Task: estimate the PBE+SOC result for AlGaInYN₄ (Cm) (remark: doubtful: it includes the strain energy of another functional's geometry).
Answer: formation energy from the elements -0.8 eV per atom

Task: estimate the LDA result for F on the N site (FN) (next to 3 Hf and 3 Zr) in TiZrHfN₃ (P3m1) (1 out of 12) (remark: doubtful: it includes the strain energy of another functional's geometry).
Answer: ΔE_sub 1.1 eV

Task: estimate the GGA-PBEsol result for Al on the Ge site (AlGe) (site 1 of 3) in ordered Ge₁.₅Sn₁.₅N₄ (Pm) (1 out of 6) (remark: doubtful).
Answer: net spin magnetisation per cell 0.249 μ_B and maximum site-projected spin moment 0.151 μ_B

Q: What does SevenNet-l3i5+D3(BJ) (machine-learned potential) give for BiY₂SbO₇ (Imma)?
A: The volume per atom is 14 Å^3/atom.

Q: What does SevenNet-l3i5 (machine-learned potential) give for the (101) surface of dizirconium silicide (I4/mcm) (10.3 Å thick film)?
A: The γ_surf is 1.7 J/m^2.

Task: estimate the SevenNet-l3i5 (machine-learned potential) result for ordered Mg₀.₂₅Cd₀.₂₅Zn₀.₅O (Pm).
Answer: G_VRH 33.93 GPa, isotropic Young's modulus in the Voigt–Reuss–Hill (VRH) scheme 92.60 GPa, highest zone-center phonon frequency of the computed cell 530.4 1/cm and ΔE_mix vs. Pmc21 CdZnO₂ and Pmc21 MgZnO₂ 18.29 meV atom⁻¹

Q: What does r²SCAN give for Al₃Rh (P4/mmm)?
A: The DOS within ~0.2 eV of E_F is 0.366 states/eV per atom and the mean Fermi velocity ⟨v_F⟩ is 7.491 10⁵ m/s.

Q: What does GGA-PBE give for the (11-20) surface of Co2AlSi2 (P-3m1) (3.9 Å film)?
A: The DOS within ~0.2 eV of E_F is 0.660 states/eV per atom.

Q: What does HSE06@PBE give for Te₂As₂S (C2/m)?
A: The computed band gap is 0.6 eV.

Task: estimate the SCAN result for Ta₃Hf₂CN₄ (Cm).
Answer: DOS within ~0.4 eV of E_F 0.317 states/eV per atom

Q: What does PBE+D3(BJ) give for a neutral Si-site vacancy (VSi) (site 3 of 3) in ordered Sn₀.₅GeSi₁.₅N₄ (Pm) (cell size N_atoms = 28)?
A: The net spin magnetisation per cell is 4 μ_B and the maximum site-projected spin moment is 0.981 μ_B.

Q: What does GGA-PBE give for Sn on the Bi site (SnBi) in Bi₂LaO₄Br (P4/mmm) (Sn doping level: 12.5%)?
A: The computed widest band gap in the vicinity of the Fermi level is 0.539 eV and the computed ε(lowest unoccupied) − ε(highest occupied) is 0.366 eV.

Q: What does MACE-MPA-0+D3(BJ) (machine-learned potential) give for ordered Mg₀.₅Zn₀.₂₅Cd₀.₂₅Cl₂ (P-1)?
A: The incompressibility is 28 GPa.

Q: What does MACE-MPA-0 (machine-learned potential) give for Pd₃Cs₂Se₄ (Fmmm)?
A: The formation energy from the elements is -0.8 eV per atom.

Task: estimate the GGA-PBE result for W on the Zr site (WZr) (site 1 of 2) in ordered Hf₀.₂₅Zr₀.₅Ti₀.₂₅Si (Pm) (1 out of 8).
Answer: ΔE_sub 2.0 eV

Q: What does WC give for Zr on the Hf site (ZrHf) in ordered HfSnS₃.₅Te₀.₅ (Cm) (1 out of 4) (remark: doubtful: it includes the strain energy of another functional's geometry)?
A: The ΔE_sub is 0.0 eV.

Task: estimate the r²SCAN result for a sheet of Cd4IBr5Cl2.
Answer: computed band gap 3.6 eV

Task: estimate the GGA-PBE result for a neutral Sb-site vacancy (VSb) in ordered Cu₂Sb₀.₅As₀.₅ (P4mm) (cell size N_atoms = 24).
Answer: DOS within ~0.4 eV of E_F 0.320 states/eV per atom

Q: What does GGA-PBEsol give for Ta₃Ge₂Si₄ (C222)?
A: The volume per atom is 15 Å^3/atom.

Q: What does SevenNet-0 (machine-learned potential) give for ordered Mg₀.₅Cd₀.₅SnO₃ (Pmc2₁)?
A: The volume per atom is 12 Å^3/atom.

Task: estimate the GGA-PBEsol result for a freestanding sheet of PtSnNbSe₂S₄.
Answer: formation energy from the elements -0.5 eV per atom

Q: What does MACE-MPA-0 (machine-learned potential) give for the (010) surface of AlGa₂AsSb₂ (Imm2) (6.4 Å thick film)?
A: The γ_surf is 0.5 J/m^2.

Q: What does r²SCAN+D3(BJ) give for a neutral S vacancy in NbMoS2Se2 (P-6m2) (24-atom cell)?
A: The average displacement of first-nearest-neighbor atoms away from the defect site is 0.159 angstrom and the largest atomic shift in the host crystal is 0.400 angstrom.

Task: estimate the revPBE result for BaSrRu2O6 (Imm2) (remark: doubtful: it includes the strain energy of another functional's geometry).
Answer: formation energy from the elements -1.7 eV per atom

Task: estimate the GGA-PBE result for neutral antisite Al on the Co sublattice (AlCo) in Al₄CoLa (Pmma) (vs. pure elements, 24 atoms/cell) (remark: doubtful: it includes the strain energy of another functional's geometry).
Answer: formation energy 2.8 eV

Q: What does WC give for the (001) surface of B1 silver chloride (10.9 Å thick film) (remark: doubtful: it includes the strain energy of another functional's geometry)?
A: The γ_surf is 0.2 J/m^2.

Q: What does PET-OMAD-S (machine-learned potential) give for ordered Ge₀.₅Sn₂.₅N₄ (Pm)?
A: The highest zone-center phonon frequency of the computed cell is 803.7 1/cm.

Q: What does HSE06@PBE give for the (100) surface of beta-gallium oxide (18.2 Å thick film)?
A: The E_vac − E_VBM is 8.4 eV.

Task: estimate the r²SCAN result for Mn on the Cu site (MnCu) in CuAl₂ (P-3m1) (1 out of 9).
Answer: a 2.817 angstrom, cell length c 6.252 angstrom, avg. dopant–NN distance (12 neighbors) 2.708 angstrom and change in average atomic volume 0.361 %

Q: What does GGA-PBEsol give for neutral antisite Ni on the Si sublattice (NiSi) (next to 2 Co and 2 Ni) in NiCo₃Si₈ (Cmmm) (cell size N_atoms = 24)?
A: The DOS within ~0.4 eV of E_F is 0.416 states/eV per atom.

Task: estimate the GGA-PBEsol result for the (100) surface of Ga₂BaLi₂ (I4/mmm) (4.9 Å thick film).
Answer: DOS within ~0.2 eV of E_F 0.589 states/eV per atom

Q: What does LDA give for the (010) surface of cesium lead bromide (Pnma) (6.7 Å thick film)?
A: The electron affinity (EA) is 2.7 eV.